{"formula": "interstitially incorporated Rh in amorphous ZrO₂", "case": "most stable site in each amorphous cell, cell-averaged", "xc": "HSE06 on r2SCAN geometries", "remark": "not checked against measurements; a learned potential made the glass", "trap level Et − Ev (+3/+2) [eV]": 2.46, "trap level Et − Ev (+2/+1) [eV]": 2.83, "trap level Et − Ev (+1/0) [eV]": 3.61, "trap level Et − Ev (0/-1) [eV]": 3.78}
{"formula": "wurtzite GaN", "sg": "P6₃mc", "case": "iron-vacancy pair (FeGa–VN), minimum-energy configuration at every charge state", "xc": "DD-r2SCAN", "remark": "its two charges lie on unlike sites or axes; not checked against measurements", "trap level Et − Ev (+1/0) [eV]": 1.80, "pressure coefficient of the (+1/0) transition level relative to the valence band maximum [meV/GPa]": -9, "rate of change with pressure of EC − ET for the (+1/0) level [meV/GPa]": 47}
{"formula": "rhombohedral Bi₂Se₃", "sg": "R3̄m", "case": "interstitial magnesium (Mgᵢ)", "xc": "DD-RSH-CAM + a hydrogenic model with r2SCAN's band mass", "remark": "a lower state may be missing; spin-orbit coupling matters here, and is left out; this method missed its lab check", "trap level Et − Ev (+2/+1) [eV]": 0.75, "trap depth Ec − Et (+2/+1) [eV]": 0.00, "trap level Et − Ev (+1/0) [eV]": 0.75, "trap depth Ec − Et (+1/0) [eV]": 0.00}
{"formula": "ordered Hf₀.₅Zr₀.₅O₂", "sg": "Pc", "case": "scandium-hydrogen pair (Sc_Hf–Hᵢ), spin state with total moment 0 μB for defect charge 0 and 1 μB for defect charge -1", "xc": "r2SCAN", "remark": "one charge is never the lowest (negative U); one charge would lose its carrier to a band; the host itself traps this carrier about as well; this method missed its lab check", "trap level Et − Ev (0/-1) [eV]": 4.56, "trap depth Ec − Et (0/-1) [eV]": -0.09}
{"formula": "Al7 B1 N8", "sg": "Cm", "case": "manganese incorporated on the boron sublattice (MnB), ordered phase of the alloy", "xc": "DD-RSH-CAM", "remark": "less sure for a partly filled d or f shell; a charge may not be stable; this method missed its lab check", "trap level Et − Ev (+2/+1) [eV]": 0.25, "trap depth Ec − Et (+2/+1) [eV]": 5.65}
{"formula": "anatase TiO₂", "sg": "I4₁/amd", "case": "magnesium-yttrium pair (MgTi–YTi), minimum-energy configuration at every charge state", "xc": "r2SCAN", "remark": "the pair may not be bound; its two charges lie on unlike sites or axes; not checked against measurements", "trap level Et − Ev (-1/-3) [eV]": 0.66, "pressure coefficient of the (-1/-3) transition level relative to the valence band maximum [meV/GPa]": -4, "rate of change with pressure of EC − ET for the (-1/-3) level [meV/GPa]": 0}
{"formula": "diamond cubic Si", "sg": "Fd-3m", "case": "As on Si's site next to Sb on Si's site, net spin 1 μB at charge +1 and 0 μB at charge 0", "xc": "DD-r2SCAN", "remark": "it has rearranged away from the named sites; the pair isn't bound at some charges", "trap level Et − Ev (+1/0) [eV]": 0.87, "trap depth Ec − Et (+1/0) [eV]": 0.28}
{"formula": "4H-SiC", "sg": "P63mc", "case": "Si on C's site next to Ti on Si's site, in its lowest form at each charge", "xc": "HSE06", "remark": "not checked against measurements", "trap level Et − Ev (+1/0) [eV]": 0.72, "pressure coefficient of the (+1/0) transition level relative to the valence band maximum [meV/GPa]": 5, "rate of change with pressure of EC − ET for the (+1/0) level [meV/GPa]": -3}